Formula	Space group	Functional	Result
Rb2Zn2O3	C2/m, no. 12	r²SCAN	field gradient Vzz (Rb) -7.57 ×10²¹ V/m²; field gradient's asymmetry (Rb) 0.67; quadrupole coupling size (Rb) 24.4 MHz; highest NQR line (Rb) 13.1 MHz; field gradient Vzz (Zn) 6.38 ×10²¹ V/m²; field gradient's asymmetry (Zn) 0.43
CsPuCl14	C2, no. 5	r2SCAN+rVV10	sizes of spin moments (with spin-orbit coupling, Pu) 2.91 μB; net spin moment (with spin-orbit coupling) 2.67 μB per formula unit
ZnFeSnO4	P4122, no. 91	r2SCAN+U	mean Bader basin volume (Zn) 11.2 Å³; mean Bader basin volume (Fe) 9.3 Å³; mean Bader basin volume (Sn) 9.8 Å³; mean Bader basin volume (O) 13.0 Å³
Zn2FeV3O11	P-1, no. 2	r2SCAN+U	elastic constant (C44) 40.2 GPa; elastic constant (C55) 31.6 GPa; elastic constant (C66) 38.7 GPa; elastic constant (C14) -3.1 GPa; elastic constant (C15) 1.7 GPa; elastic constant (C16) -5.5 GPa
Ca2Pt5Ag5	Pmmm, no. 47	r²SCAN	formation energy -0.4 eV per atom
Pr3Zn11	Immm, no. 71	r²SCAN	width of hyperbolic range 0.00 eV; mean interband ε2 from 800 to 2500 nm 45
BiF3	Imm2, no. 44	r2SCAN + spin-orbit coupling	valence spin splitting 26 meV; conduction spin splitting 330 meV; conduction spin splitting coefficient α 1.0 eV Å
CaMg2PtAl3Ge2	Amm2, no. 38	r²SCAN	colour CIELAB (L*) 79; colour CIELAB (a*) -2; colour CIELAB (b*) 1; colour CIELAB (C*) 2